TbPO₄ (I4₁/amd, #141), O-site vacancy (VO) / DD-RSH-CAM (remark: further charges may be stable; 4f levels left out) / transition level above valence band (+2/0) 4.57 eV / transition level below conduction band (+2/0) 5.43 eV / transition level above valence band (0/-1) 8.40 eV / transition level below conduction band (0/-1) 1.60 eV / transition level above valence band (-1/-2) 8.53 eV / transition level below conduction band (-1/-2) 1.46 eV
SrTiO₃ (Imma, #74), F atom occupying an O lattice site (FO), 8g (0.25, 0.51, 0.25) / r2SCAN with HSE06 band edges (remark: By its imaginary polar vibration the perfect crystal would distort at 0 K, and these numbers are for the undistorted form) / transition level above valence band (+1/0) 3.38 eV / transition level below conduction band (+1/0) 0.00 eV
AgCuCdSiS₄ (I4̄, #82), S-site vacancy (VS) / r2SCAN with HSE06 band edges / transition level above valence band (+2/0) 0.39 eV / transition level below conduction band (+2/0) 1.72 eV / transition level above valence band (0/-1) 1.93 eV / transition level below conduction band (0/-1) 0.18 eV
La2CuGaSe5 (Cmc21), Si on Ga's site / DD-RSH-CAM / transition level above valence band (+1/0) 1.59 eV / transition level below conduction band (+1/0) 0.01 eV